Relaxed structures from a DFT study of interstitial P in MgZn3Se4 (P-43m)

They can include metastable forms and reference structures, such as a clean host or a free molecule. Learned potentials proposed many of the starting structures, and made any amorphous part.

A periodic cell (Mg6PSe24Zn18, charge +1), relaxed in r2SCAN with forces of up to 0.13 eV/Å left:
49
Lattice="-5.7376 -5.7376 5.7376 -5.7376 5.7376 5.7376 -5.7376 0 -11.4751" pbc="T T T"
Zn -8.572 -0.024 -8.603
Se -9.963 -1.518 -7.22
Se -7.139 1.476 -7.239
Zn -8.525 3.024 -5.949
Zn -8.58 -2.988 -5.846
Mg -5.683 -0.056 -5.825
Mg -11.452 5.7 -5.702
Se -10.166 1.674 -4.753
Se -7.14 -1.589 -4.411
Se -9.939 -4.305 -4.274
Se -12.901 -1.485 -4.291
Se -4.343 1.327 -4.159
Se -12.93 4.243 -4.246
Zn -8.719 0.027 -3.826
Zn -11.433 -2.915 -2.951
Zn -11.438 2.777 -2.908
Zn -5.813 2.79 -2.869
Zn -5.801 -2.865 -2.708
Zn -2.884 -0.041 -2.734
P -9.346 0.418 -1.699
Se -12.912 1.371 -1.535
Se -9.971 4.158 -1.479
Se -7.243 -4.328 -1.393
Se -4.322 -1.47 -1.371
Se -7.269 1.406 -1.153
Se -10.034 -1.736 -1.137
Mg -11.48 0.025 0.095
Mg -5.731 -0.124 0.218
Zn -8.685 2.922 0.236
Zn -8.5 -3.091 0.282
Se -12.973 -1.511 1.502
Se -4.27 1.452 1.541
Se -7.25 -1.541 1.642
Se -10.102 1.484 1.629
Se -7.226 4.298 1.573
Zn -5.712 -2.958 2.94
Zn -14.353 -0.055 2.91
Zn -8.74 -0.059 2.949
Zn -5.759 2.843 2.907
Se -7.313 1.463 4.224
Se -7.206 -4.305 4.344
Se -10.096 -1.596 4.328
Mg -5.84 -0.066 5.554
Zn -8.61 -2.927 5.788
Mg -11.488 -0.056 5.781
Zn -8.604 2.866 5.764
Se -10.023 1.465 7.177
Zn -8.603 0.008 8.507
Se -10.015 -1.385 9.904

A periodic cell (Mg6PSe24Zn18, charge +3), relaxed in r2SCAN:
49
Lattice="-5.7376 -5.7376 5.7376 -5.7376 5.7376 5.7376 -5.7376 0 -11.4751" pbc="T T T"
Zn -8.547 -0.096 -8.535
Se -10.002 -1.504 -7.187
Se -7.228 1.461 -7.162
Mg -11.451 -0.01 -5.754
Zn -8.747 2.815 -5.803
Zn -8.629 -2.926 -5.728
Mg -5.848 -0.035 -5.682
Se -10.16 -4.243 -4.333
Se -7.241 -1.545 -4.25
Se -10.05 1.466 -4.257
Se -12.836 -1.323 -4.078
Zn -2.965 -0.701 -3.286
Zn -8.719 -0.115 -2.958
Zn -11.504 2.874 -2.865
Zn -11.459 -2.901 -2.769
Zn -14.396 0.047 -2.778
Zn -6.383 3.198 -2.822
P -3.82 1.846 -1.95
Se -7.288 1.392 -1.603
Se -4.249 -1.614 -1.532
Se -12.96 1.494 -1.465
Se -9.958 -1.558 -1.409
Se -10.064 4.315 -1.449
Mg -5.56 0.132 -0.219
Zn -8.704 2.766 -0.15
Zn -8.343 -2.835 -0.137
Mg -11.47 -0.013 -0.089
Se -7.029 -1.385 1.273
Se -13.172 -1.33 1.266
Se -7.041 3.96 1.253
Se -10.023 1.428 1.399
Se -9.68 -4.356 1.523
Se -4.22 1.39 1.54
Zn -8.448 0.048 2.596
Zn -5.602 -2.714 2.698
Zn -14.531 0.045 2.798
Zn -11.52 2.766 2.81
Zn -5.734 2.735 2.94
Se -10.007 -1.615 3.89
Se -7.296 -4 4.245
Se -12.915 1.311 4.19
Se -4.372 4.266 4.222
Se -7.251 1.359 4.251
Mg -11.44 -0.081 5.714
Zn -8.593 2.771 5.739
Mg -5.833 5.652 5.735
Zn -8.278 -2.99 6.331
Se -10.034 1.4 7.178
Se -7.26 4.209 7.189

A periodic cell (Mg12PSe48Zn36, charge +3), relaxed in r2SCAN:
97
Lattice="5.7376 11.4751 5.7376 5.7376 5.7376 -11.4751 -5.7376 11.4751 -5.7376" pbc="T T T"
Se 1.416 18.68 -15.795
Zn 0.012 14.348 -14.343
Se 1.465 15.75 -12.963
Zn 2.783 20.03 -11.551
Zn 2.846 14.354 -11.496
Mg -0.015 17.195 -11.49
Mg 5.635 17.183 -11.48
Mg 5.728 28.595 -11.462
Mg -0.019 11.443 -11.415
Zn 3.168 8.494 -10.871
Se 4.123 21.607 -10.194
Se 1.471 12.926 -10.037
Se -1.467 15.711 -10.04
Se 4.243 15.728 -9.989
Se 1.44 18.682 -10.034
Se 4.385 10.176 -9.862
Zn 2.769 17.176 -8.653
Zn 5.784 8.589 -8.555
Zn -0.017 14.329 -8.623
Zn 5.68 14.26 -8.643
Zn 2.802 23.017 -8.626
Zn 2.92 5.669 -8.533
Zn -0.03 8.644 -8.545
Zn 2.805 11.539 -8.522
Zn 5.109 20.411 -8.481
P 7.638 19.078 -7.651
Se 7.207 21.369 -7.49
Se 4.272 7.212 -7.207
Se 1.463 10.008 -7.186
Se 7.204 10.028 -7.223
Se -1.472 12.925 -7.228
Se 4.25 12.959 -7.174
Se 7.202 15.639 -7.221
Se 1.443 15.718 -7.225
Se 4.175 18.657 -7.217
Se 9.913 18.943 -7.204
Se 1.485 21.472 -7.25
Se 4.321 24.356 -7.234
Mg 0.092 5.813 -5.818
Zn -2.859 8.656 -5.761
Zn -2.85 14.309 -5.75
Mg -0.029 17.173 -5.76
Mg 5.818 17.281 -5.823
Zn 2.91 25.773 -5.755
Zn 2.867 8.605 -5.729
Mg 0 11.494 -5.733
Mg 5.714 11.459 -5.742
Zn 8.655 14.259 -5.742
Zn 2.874 14.395 -5.728
Zn 2.791 20.086 -5.708
Se 1.473 7.232 -4.253
Se -1.471 10.024 -4.278
Se 4.25 10.012 -4.271
Se 1.477 12.97 -4.29
Se 7.177 12.96 -4.306
Se -1.484 15.716 -4.28
Se 9.986 15.711 -4.279
Se 4.33 15.813 -4.336
Se 1.477 18.608 -4.294
Se 4.259 21.443 -4.283
Se 7.201 18.654 -4.172
Zn -2.729 5.878 -3.067
Zn 0.164 3.034 -3.007
Zn 2.896 5.73 -2.93
Zn -0.006 8.637 -2.874
Zn 5.721 8.615 -2.899
Zn -2.891 11.477 -2.9
Zn 2.839 11.482 -2.906
Zn 0 14.333 -2.898
Zn 5.743 14.389 -2.935
Zn 2.916 17.199 -2.904
Zn 0.069 19.981 -2.872
Zn 2.885 22.947 -2.887
Se 1.518 4.282 -1.471
Se -1.478 7.21 -1.481
Se 4.291 7.163 -1.532
Se 4.303 12.939 -1.547
Se -1.477 12.953 -1.487
Se 1.502 15.718 -1.5
Se 7.229 15.692 -1.469
Se -1.457 18.656 -1.512
Se 4.248 18.693 -1.476
Se 1.449 21.49 -1.518
Se 1.462 10.05 -1.441
Zn 3.07 14.46 -0.158
Mg 0.039 5.763 -0.059
Zn 2.851 8.51 -0.125
Mg 5.78 11.507 -0.085
Mg 0.062 17.23 -0.074
Se 4.44 9.825 1.281
Se 1.477 7.211 1.438
Se 4.359 15.807 1.387
Se 1.459 18.714 1.423
Se 1.757 12.91 1.543
Se 7.208 12.924 1.45
Zn 2.753 10.814 2.51
Zn 2.868 5.724 2.829

A periodic cell (Mg6PSe24Zn18, charge +3), relaxed in r2SCAN with forces of up to 0.11 eV/Å left:
49
Lattice="-5.7376 -5.7376 5.7376 -5.7376 5.7376 5.7376 -5.7376 0 -11.4751" pbc="T T T"
Se -7.312 1.591 -7.291
Se -9.952 -1.583 -7.222
Mg -11.309 0.096 -5.867
Zn -8.569 -2.949 -5.691
Mg -11.461 5.708 -5.706
Mg -5.784 -0.077 -5.645
Zn -8.437 2.878 -5.248
Se -12.79 -1.393 -4.385
Se -12.779 4.024 -4.405
Se -10.002 -4.33 -4.261
Se -7.237 -1.521 -4.227
Se -9.943 1.402 -4.168
Zn -11.347 -2.747 -2.996
Zn -3.011 0.067 -2.87
Zn -5.747 -2.857 -2.804
Zn -8.536 -0.081 -2.756
Zn -11.43 2.773 -2.774
Zn -5.727 2.826 -2.759
Se -10.077 4.297 -1.462
Se -7.209 -4.245 -1.42
Se -10.009 -1.502 -1.422
Se -4.303 -1.409 -1.401
Se -12.944 1.401 -1.446
Se -7.222 1.475 -1.378
Zn -8.608 -2.893 0.038
Mg -11.425 0.011 0.025
Zn -8.714 2.855 -0.009
Mg -5.834 -0.032 0.096
Se -7.377 4.415 1.358
Se -10.106 -4.232 1.453
Se -7.23 -1.521 1.539
Se -10.029 1.495 1.523
Se -12.839 -1.356 1.639
Se -4.004 1.436 1.551
Zn -2.754 -0.51 2.695
Zn -8.693 -0.067 2.83
Zn -5.755 -2.939 2.866
Zn -14.355 0.039 2.98
Zn -6.334 3.167 2.989
P -3.868 1.824 3.815
Se -4.177 4.126 4.064
Se -7.281 1.416 4.244
Se -7.175 -4.368 4.258
Se -9.978 -1.522 4.337
Zn -8.39 -2.79 5.646
Mg -11.452 0.01 5.708
Zn -8.703 2.818 5.694
Se -10.011 1.439 7.21
Zn -8.434 0.073 8.421

A periodic cell (Mg12PSe48Zn36, charge +3), relaxed in r2SCAN:
97
Lattice="5.7376 11.4751 5.7376 5.7376 5.7376 -11.4751 -5.7376 11.4751 -5.7376" pbc="T T T"
P 1.867 19.073 -13.401
Se 1.473 15.661 -12.957
Se 4.159 18.858 -13.001
Zn 2.914 14.276 -11.475
Mg 0.073 17.267 -11.542
Mg 5.748 17.139 -11.405
Zn 3.053 20.059 -10.957
Se 4.155 10.149 -10.162
Se -1.411 15.812 -10.059
Se 1.443 12.98 -10.027
Se 4.24 15.73 -9.998
Se 1.447 18.676 -9.915
Se 4.39 21.631 -9.902
Zn 2.805 11.551 -8.617
Zn 0.017 14.414 -8.644
Zn 5.749 14.382 -8.579
Zn 5.788 20.077 -8.559
Zn 5.697 25.746 -8.645
Zn 5.129 8.926 -8.461
Zn 2.907 17.186 -8.539
Zn 2.838 23.011 -8.544
Se 7.249 9.904 -7.394
Se -1.431 12.961 -7.262
Se 4.176 7.189 -7.191
Se 1.493 10.007 -7.24
Se 4.31 12.908 -7.222
Se 1.494 15.729 -7.19
Se 7.221 15.78 -7.219
Se 4.277 18.711 -7.205
Se 1.48 21.502 -7.199
Se 7.217 21.516 -7.22
Se 4.266 24.439 -7.182
Zn -2.681 14.489 -5.889
Mg 0.06 11.527 -5.813
Zn 8.584 14.369 -5.758
Mg 0.09 17.313 -5.784
Zn 8.544 20.054 -5.799
Zn 2.891 2.92 -5.733
Zn 2.788 8.625 -5.693
Zn 2.905 14.328 -5.743
Mg 5.737 17.223 -5.749
Mg 11.395 17.181 -5.719
Zn 2.893 20.12 -5.721
Mg 5.734 22.951 -5.74
Mg 5.677 11.48 -5.65
Se -1.289 9.87 -4.422
Se 1.482 7.155 -4.274
Se 4.243 9.987 -4.261
Se 1.481 12.944 -4.272
Se 7.222 12.928 -4.303
Se 4.286 15.733 -4.293
Se -1.395 15.825 -4.325
Se 7.2 18.698 -4.287
Se 4.279 21.506 -4.26
Se -4.016 12.958 -4.204
Se 9.985 15.733 -4.241
Se 1.5 18.736 -4.241
Zn -2.853 10.945 -3.091
Zn 0.144 14.507 -2.996
Zn -2.724 17.384 -3.028
Zn 2.928 5.744 -2.888
Zn 0.086 8.545 -2.85
Zn 2.887 11.508 -2.853
Zn 5.742 14.341 -2.897
Zn 2.902 17.215 -2.91
Zn 8.517 17.183 -2.907
Zn 0.02 20.143 -2.86
Zn 5.733 20.091 -2.891
Zn 2.86 22.971 -2.898
Zn 5.7 8.663 -2.798
Se 1.497 4.272 -1.498
Se -1.448 7.204 -1.504
Se 4.248 7.242 -1.457
Se 1.453 10.048 -1.488
Se 4.29 12.952 -1.486
Se 7.197 15.727 -1.482
Se 1.512 15.759 -1.468
Se -1.457 18.716 -1.464
Se 4.307 18.651 -1.509
Se 1.492 21.542 -1.425
Mg 0.077 5.79 -0.06
Mg 0.06 17.261 -0.052
Zn 2.882 20.015 -0.093
Zn 2.881 8.677 0.004
Mg 5.762 11.511 0.001
Zn 2.9 14.332 -0.014
Mg 5.735 17.187 -0.012
Se 1.448 12.968 1.436
Se 1.463 7.263 1.455
Se 4.291 10.048 1.468
Se 7.234 12.983 1.453
Se 4.272 15.733 1.46
Se 1.501 18.698 1.45
Zn 2.886 11.505 2.847
Zn 5.749 14.343 2.838
Zn 2.886 17.206 2.834
Se 4.29 12.969 4.273

A periodic cell (Mg6PSe24Zn18, charge +3), relaxed in r2SCAN with forces of up to 0.16 eV/Å left:
49
Lattice="-5.7376 -5.7376 5.7376 -5.7376 5.7376 5.7376 -5.7376 0 -11.4751" pbc="T T T"
Se -7.421 -1.694 -9.761
Zn -8.627 -0.008 -8.37
Se -7.182 1.52 -7.188
Se -10.043 -1.488 -7.116
Zn -8.432 -2.804 -5.848
Mg -11.458 0.042 -5.683
Mg -5.679 0.042 -5.734
Zn -8.496 2.891 -5.63
Se -9.9 -4.292 -4.435
Se -7.147 -1.445 -4.296
Se -9.942 1.491 -4.283
Se -12.895 -1.444 -4.215
Zn -2.817 -0.074 -3.027
Zn -11.452 -2.899 -2.889
Zn -8.57 -0.025 -2.896
Zn -14.208 0.144 -2.907
Zn -11.302 2.832 -2.805
Se -9.938 -1.541 -1.542
Se -12.81 1.464 -1.459
Se -7.212 1.495 -1.522
Se -9.953 4.324 -1.474
Se -4.203 -1.421 -1.427
Se -15.652 -1.297 -1.422
Zn -8.548 -2.899 -0.048
Mg -11.343 -0.044 -0.029
Mg -5.863 0.047 -0.01
P -16.977 0.055 -0.013
Zn -8.594 2.864 -0.037
Mg -2.659 -0.05 0.098
Se -7.131 4.236 1.412
Se -9.916 -4.26 1.471
Se -12.814 -1.463 1.467
Se -7.186 -1.497 1.459
Se -9.933 1.473 1.46
Se -4.215 1.476 1.483
Zn -5.547 -2.74 2.714
Zn -11.496 2.799 2.748
Zn -8.544 0.012 2.845
Zn -11.409 -2.912 2.866
Zn -14.231 -0.089 2.855
Zn -5.783 2.988 2.962
Se -9.922 -1.488 4.217
Se -12.905 1.469 4.201
Se -7.003 -4.267 4.281
Se -7.143 1.473 4.26
Mg -11.457 -0.043 5.631
Zn -8.622 2.682 5.746
Zn -8.577 -2.695 5.793
Se -10.042 1.373 7.187

A periodic cell (Mg6PSe24Zn18, atomic moments summing to 0.5 μB), relaxed in r2SCAN:
49
Lattice="-5.7376 -5.7376 5.7376 -5.7376 5.7376 5.7376 -5.7376 0 -11.4751" pbc="T T T"
Mg -5.768 0.002 -11.427
Se -7.245 -1.404 -9.925
Zn -8.649 0.038 -8.557
Se -7.232 1.501 -7.182
Zn -8.638 -2.833 -5.71
Mg -5.765 0.026 -5.727
Zn -8.647 2.889 -5.744
Se -10.033 -4.243 -4.263
Se -7.299 -1.368 -4.264
Se -10.072 1.531 -4.271
Se -12.913 -1.469 -4.228
Zn -2.877 0.036 -2.875
Zn -8.666 0.099 -2.868
Zn -11.466 -2.86 -2.825
Zn -5.867 -2.699 -2.818
Zn -14.283 -0.046 -2.802
Zn -11.517 2.902 -2.834
Se -7.24 1.629 -1.599
Se -4.284 -1.365 -1.474
Se -10.038 4.307 -1.467
Se -9.995 -1.428 -1.442
Se -12.961 1.507 -1.429
Zn -8.674 -3.041 -0.152
Mg -5.744 0.2 -0.114
Mg -11.436 0.093 0.031
Zn -8.635 2.894 0.01
Se -6.696 -2.175 1.077
Se -12.958 -1.417 1.373
P -7.674 -0.208 1.384
Se -10.026 -4.236 1.467
Se -4.292 1.514 1.525
Se -10.162 1.686 1.53
Se -7.241 4.302 1.481
Zn -11.498 -2.762 2.774
Zn -14.389 -0.053 2.791
Zn -5.801 2.899 2.892
Zn -5.601 -3.079 3.054
Zn -8.889 0.221 3.213
Se -12.96 1.377 4.143
Se -7.258 -4.27 4.35
Se -4.319 -1.435 4.307
Se -4.307 4.295 4.287
Se -10.091 -1.487 4.366
Se -7.269 1.625 4.416
Zn -8.616 -2.836 5.826
Mg -11.522 0.046 5.785
Mg -5.801 0.051 5.757
Zn -8.686 3.006 5.842
Se -9.91 1.381 7.249

A periodic cell (Mg6PSe24Zn18, charge +2, atomic moments summing to 0.6 μB), relaxed in r2SCAN with forces of up to 0.11 eV/Å left:
49
Lattice="-5.7376 -5.7376 5.7376 -5.7376 5.7376 5.7376 -5.7376 0 -11.4751" pbc="T T T"
Mg -5.815 0.057 -11.351
Se -9.984 -1.479 -7.223
Se -7.253 1.482 -7.196
Se -10.146 4.081 -6.886
Mg -5.728 0.022 -5.759
Zn -8.612 -2.758 -5.631
Zn -8.547 2.752 -5.544
Se -10.06 -4.173 -4.251
Se -7.178 -1.399 -4.242
Se -10.02 1.397 -4.182
Zn -2.882 0.014 -2.979
Zn -11.432 2.901 -2.897
Zn -5.742 2.85 -2.908
Zn -8.559 -0.007 -2.799
Zn -11.413 -2.911 -2.678
Zn -14.324 -0.081 -1.949
Se -7.234 -4.201 -1.56
Se -4.237 -1.413 -1.531
Se -7.173 1.495 -1.464
Se -10.009 4.29 -1.484
Se -10.01 -1.418 -1.421
Se -12.868 1.582 -1.308
Zn -8.587 -2.862 -0.019
Mg -5.68 0.041 -0.025
Zn -8.576 2.9 -0.042
Mg -11.413 0.025 0.115
Se -9.999 -4.234 1.419
Se -7.13 -1.482 1.403
Se -4.184 1.521 1.419
Se -7.17 4.332 1.395
Se -1.499 -1.497 1.495
Se -12.954 -1.437 1.5
Se -9.931 1.527 1.474
Zn -5.704 2.919 2.741
Zn -8.54 -0.003 2.771
Zn -2.879 0.005 2.849
Zn -11.438 2.902 2.829
Zn -5.763 -2.809 2.9
Zn -14.388 0.033 2.86
Se -9.95 -1.465 4.142
Se -7.133 1.495 4.13
Se -7.132 -4.338 4.172
Zn -8.589 -2.962 5.519
Mg -11.54 -0.013 5.512
Zn -8.42 3 5.495
Mg -5.661 0.118 5.62
Se -9.941 1.585 6.936
Se -7.238 -1.379 7.041
P -9.394 -0.589 7.342

A periodic cell (Mg6PSe24Zn18, charge +2, atomic moments summing to 0.6 μB), relaxed in r2SCAN with forces of up to 0.13 eV/Å left:
49
Lattice="-5.7376 -5.7376 5.7376 -5.7376 5.7376 5.7376 -5.7376 0 -11.4751" pbc="T T T"
Se -7.232 -1.422 -9.961
Se -7.095 1.614 -7.186
Se -10.02 -1.481 -7.135
Zn -9.429 2.72 -5.82
Zn -8.584 -2.861 -5.694
Mg -5.578 -0.029 -5.731
P -7.269 2.186 -4.934
Se -9.981 -4.279 -4.258
Se -7.141 -1.452 -4.319
Se -12.953 -1.526 -4.188
Se -10.294 1.303 -4.126
Zn -11.28 -2.728 -2.902
Zn -14.3 0.029 -2.884
Zn -8.475 0.016 -2.902
Zn -2.816 -0.04 -2.838
Zn -11.613 2.907 -2.783
Se -4.258 -1.454 -1.467
Se -9.833 -1.446 -1.475
Se -7.138 1.532 -1.504
Se -9.969 4.225 -1.527
Se -12.977 1.45 -1.406
Mg -11.286 0.09 -0.129
Zn -8.466 -2.872 0.003
Mg -5.717 0.019 -0.011
Zn -8.56 2.878 -0.01
Se -7.204 4.307 1.417
Se -9.866 -4.256 1.469
Se -12.653 -1.408 1.489
Se -7.146 -1.444 1.483
Se -9.945 1.499 1.459
Se -4.281 1.502 1.498
Zn -3.058 -0.107 2.804
Zn -11.419 2.892 2.842
Zn -5.821 2.894 2.812
Zn -5.719 -2.871 2.879
Zn -14.38 0.04 2.924
Zn -8.549 0.031 2.851
Zn -11.181 -2.879 3.032
Se -12.876 1.455 4.212
Se -7.203 -4.247 4.264
Se -7.214 1.529 4.275
Se -9.866 -1.399 4.358
Mg -5.908 -0.091 5.69
Mg -11.43 0.035 5.748
Mg -5.802 -5.672 5.778
Zn -8.559 -2.906 5.775
Zn -8.632 2.894 5.752
Se -9.979 1.488 7.236
Se -10.136 -1.372 9.94

A periodic cell (Mg6PSe24Zn18, charge +1), relaxed in r2SCAN:
49
Lattice="-5.7376 -5.7376 5.7376 -5.7376 5.7376 5.7376 -5.7376 0 -11.4751" pbc="T T T"
Se -7.186 -1.449 -9.947
Se -9.998 -1.576 -7.128
Se -10.079 4.333 -7.108
Se -7.476 1.294 -7.04
Zn -8.341 -2.85 -5.85
Mg -5.617 0.038 -5.786
Zn -8.744 2.897 -5.659
Mg -11.487 -5.639 -5.611
Mg -11.412 -0.204 -5.518
Se -9.641 -4.273 -4.255
Se -7.04 -1.449 -4.307
Se -9.988 1.433 -4.188
P -10.45 -2.25 -3.442
Zn -8.327 0.145 -2.932
Zn -11.411 2.896 -2.865
Zn -12.526 -2.861 -2.838
Zn -2.816 -0.047 -2.835
Se -9.576 -1.452 -1.457
Se -12.821 1.395 -1.539
Se -9.915 4.267 -1.474
Se -4.2 -1.51 -1.45
Se -7.053 1.548 -1.448
Mg -11.351 -0.058 -0.065
Mg -5.695 -0.051 -0.014
Zn -8.527 2.882 0.02
Zn -8.376 -3.014 0.102
Se -12.873 -1.501 1.369
Se -9.919 1.424 1.426
Se -9.915 -4.293 1.469
Se -7.169 -1.44 1.505
Se -4.323 1.436 1.507
Se -7.145 4.255 1.51
Zn -11.413 -2.855 2.785
Zn -11.354 2.851 2.832
Zn -5.785 -2.839 2.93
Zn -3.02 -0.119 2.862
Zn -8.53 0.033 2.918
Zn -14.1 -0.117 2.973
Zn -5.753 2.835 2.957
Se -10.035 -1.439 4.171
Se -7.22 -4.268 4.323
Se -12.769 1.432 4.281
Se -7.104 1.384 4.388
Zn -8.812 -2.951 5.617
Mg -11.372 -0.042 5.807
Zn -8.52 2.844 5.755
Se -7.712 -1.321 7.07
Se -10.058 1.594 7.234
Zn -8.799 0.145 8.69

A periodic cell (Mg6PSe24Zn18, charge +3), relaxed in HSE06 with forces of up to 0.16 eV/Å left:
49
Lattice="-5.7376 -5.7376 5.7376 -5.7376 5.7376 5.7376 -5.7376 0 -11.4751" pbc="T T T"
Se -6.969 -1.273 -10.114
Zn -8.591 0.041 -8.532
Se -9.978 -1.401 -7.167
Se -7.166 1.505 -7.2
Zn -8.52 -2.818 -5.84
Mg -5.78 0.014 -5.705
Mg -11.45 0.058 -5.679
Zn -8.587 2.896 -5.728
P -12.215 -4.74 -4.753
Se -10.03 -4.313 -4.325
Se -12.892 -1.46 -4.269
Se -7.209 -1.502 -4.251
Se -9.929 1.475 -4.27
Zn -3.119 -0.12 -3.131
Zn -11.409 -2.757 -2.763
Zn -14.287 -0.034 -2.84
Zn -8.552 0.02 -2.848
Zn -11.251 2.858 -2.809
Se -7.211 -4.274 -1.492
Se -12.893 1.527 -1.55
Se -4.248 -1.468 -1.448
Se -15.745 -1.426 -1.438
Se -9.943 -1.402 -1.411
Se -7.16 1.487 -1.44
Se -9.961 4.304 -1.36
Zn -8.562 -2.859 -0.013
Mg -5.81 -0.056 0.018
Mg -11.46 0.07 -0.011
Zn -8.558 2.838 0.043
Se -4.155 1.343 1.326
Se -12.9 -1.439 1.434
Se -10.039 -4.192 1.452
Se -9.962 1.467 1.484
Se -7.185 -1.535 1.556
Se -7.101 4.262 1.577
Zn -11.472 2.816 2.833
Zn -5.369 2.759 2.764
Zn -11.484 -2.81 2.909
Zn -5.589 -2.805 2.888
Zn -14.279 -0.123 2.922
Zn -8.574 0.018 2.863
Se -7.09 1.56 4.242
Se -9.987 -1.407 4.282
Mg -6.816 4.473 4.427
Se -6.995 -4.352 4.459
Zn -8.781 2.632 5.63
Zn -8.628 -2.763 5.739
Mg -11.49 0.033 5.739
Se -9.986 1.429 7.263

A periodic cell (Mg6PSe24Zn18, charge +2, net moment 1 μB), relaxed in HSE06 with forces of up to 0.11 eV/Å left:
49
Lattice="-5.7376 -5.7376 5.7376 -5.7376 5.7376 5.7376 -5.7376 0 -11.4751" pbc="T T T"
Se -7.174 -1.437 -10.014
Se -7.204 1.442 -7.287
Zn -8.566 -2.605 -5.89
Zn -8.715 2.723 -5.88
Mg -11.423 -5.708 -5.689
Mg -5.729 0.135 -5.729
Se -7.199 -1.339 -4.278
Se -10.058 1.474 -4.266
Se -10.01 -3.928 -4.171
Zn -5.575 -2.589 -2.912
Zn -8.627 0.076 -2.85
Zn -11.603 2.779 -2.884
Zn -8.583 4.623 -2.893
Zn -2.727 0.048 -2.804
Zn -5.604 2.712 -2.765
Zn -11.637 -2.601 -2.681
Se -7.3 -3.918 -1.474
Se -10.096 -1.261 -1.385
Se -4.204 -1.322 -1.404
Se -13.075 1.477 -1.447
Se -7.222 1.479 -1.413
Se -10.169 4.09 -1.309
Mg -11.616 0.149 0.117
Mg -5.745 0.052 0.054
Zn -8.59 2.799 0.136
Zn -8.808 -2.611 0.151
Se -12.752 -1.86 1.275
Se -7.188 4.324 1.441
Se -9.903 -4.304 1.49
Se -7.209 -1.403 1.504
Se -4.284 1.54 1.463
Se -10.055 1.485 1.574
P -13.691 1.147 2.218
Zn -2.89 0.03 2.766
Zn -5.746 -2.841 2.863
Zn -8.595 0.034 2.93
Zn -5.746 2.92 2.867
Se -4.326 -1.343 4.201
Se -10.026 -1.438 4.272
Se -7.212 1.534 4.268
Se -7.129 -4.203 4.356
Mg -11.507 0.037 5.678
Mg -5.785 0.055 5.719
Zn -8.59 2.911 5.732
Zn -8.62 -2.822 5.757
Se -10.075 1.527 7.135
Se -7.25 -1.375 7.198
Zn -8.714 0.048 8.555
Se -10.022 -1.424 10.024

A periodic cell (Mg6PSe24Zn18, charge +1), relaxed in HSE06:
49
Lattice="-5.7376 -5.7376 5.7376 -5.7376 5.7376 5.7376 -5.7376 0 -11.4751" pbc="T T T"
Se -7.174 1.435 -7.312
Zn -8.573 -2.583 -5.887
Zn -8.689 2.693 -5.878
Mg -5.705 0.104 -5.751
Mg -11.369 -5.651 -5.644
Se -7.198 -1.313 -4.278
Se -10.064 1.439 -4.277
Se -12.874 4.293 -4.299
Se -9.995 -3.83 -4.239
Zn -5.586 -2.565 -2.896
Zn -11.604 2.736 -2.887
Zn -8.657 0.041 -2.821
Zn -2.687 0.054 -2.828
Zn -5.614 2.68 -2.794
Zn -8.636 4.682 -2.835
Zn -11.595 -2.598 -2.701
Se -7.236 -3.821 -1.479
Se -13.101 1.476 -1.452
Se -15.762 -1.43 -1.431
Se -4.157 -1.295 -1.415
Se -7.213 1.443 -1.406
Se -10.169 -1.205 -1.318
Se -10.204 3.98 -1.27
Zn -8.803 -2.608 0.111
Mg -5.728 0.033 0.054
Zn -8.582 2.758 0.145
Mg -11.769 0.176 0.27
Se -12.799 -1.936 1.316
Se -4.271 1.544 1.445
Se -7.162 4.316 1.419
Se -9.879 -4.315 1.47
Se -7.218 -1.395 1.51
Se -10.057 1.493 1.6
P -13.752 1.04 2.285
Zn -2.848 0.04 2.728
Zn -5.73 -2.826 2.847
Zn -8.615 0.033 2.937
Zn -5.728 2.924 2.862
Se -4.304 -1.312 4.152
Se -10.054 -1.444 4.271
Se -7.203 1.53 4.258
Se -7.101 -4.198 4.35
Mg -11.555 0.091 5.626
Zn -8.615 -2.812 5.732
Mg -5.782 0.035 5.701
Zn -8.575 2.918 5.723
Se -10.073 1.524 7.114
Se -7.261 -1.369 7.194
Zn -8.728 0.046 8.561

A periodic cell (Mg6PSe24Zn18, net moment 1 μB), relaxed in HSE06:
49
Lattice="-5.7376 -5.7376 5.7376 -5.7376 5.7376 5.7376 -5.7376 0 -11.4751" pbc="T T T"
Se -7.184 1.459 -7.2
Zn -8.67 -2.544 -5.969
Mg -5.755 0.004 -5.681
Zn -8.59 2.845 -5.713
P -10.386 -3.446 -4.622
Se -10.014 1.469 -4.255
Se -7.253 -1.444 -4.247
Se -4.209 1.386 -4.241
Zn -5.792 -2.887 -2.862
Zn -11.483 2.871 -2.89
Zn -11.583 -2.723 -2.765
Zn -8.648 0 -2.819
Zn -2.812 -0.046 -2.83
Zn -5.616 2.695 -2.753
Se -4.292 -1.48 -1.477
Se -12.999 1.571 -1.473
Se -7.224 -4.28 -1.391
Se -10.085 -1.377 -1.364
Se -7.218 1.413 -1.395
Se -10.072 4.121 -1.281
Zn -8.677 -2.851 0.023
Mg -5.73 -0.046 0.02
Mg -11.664 0.041 0.083
Zn -8.616 2.754 0.129
Se -14.976 0.43 1.198
Se -4.255 1.512 1.355
Se -7.262 -1.448 1.46
Se -10.089 1.41 1.529
Se -7.187 4.238 1.477
Se -12.789 -1.698 1.564
Zn -2.807 0.125 2.72
Zn -5.762 -2.806 2.841
Zn -5.71 2.818 2.832
Zn -8.642 -0.013 2.899
Zn -14.121 -0.41 3.274
Se -4.332 -1.21 4.048
Se -7.226 1.485 4.249
Se -4.251 4.205 4.214
Se -7.171 -4.236 4.273
Se -10.018 -1.465 4.309
Zn -8.549 -2.789 5.74
Mg -5.751 0.057 5.723
Zn -8.602 2.892 5.723
Mg -11.463 0.009 5.792
Se -7.261 -1.318 7.22
Se -10.035 1.534 7.203
Se -7.17 4.3 7.16
Zn -8.672 0.088 8.634
Mg -11.45 -0.039 11.393
